Computed values

Compound	Space group	System	Functional	Result
monoclinic Ga5InN6	Cm	-	r²SCAN	a-axis length 11.98 Å; lattice parameter b 3.242 Å; c lattice constant 7.738 Å; density 6.271 g/cc; average nearest-neighbor distance 1.961 Å; lattice parameter β (conventional cell) 105.2 deg
hexagonal MoN3W2	P-6m2	biaxial ε_∥ = -2%, (0001) plane	PBEsol	a-axis length 2.787 Å; c lattice constant 8.709 Å; density 14.33 g/cc; average nearest-neighbor distance 2.146 Å; minimum distance from W to its nearest neighbors 2.125 Å; largest W–ligand distance in the first coordination shell 2.167 Å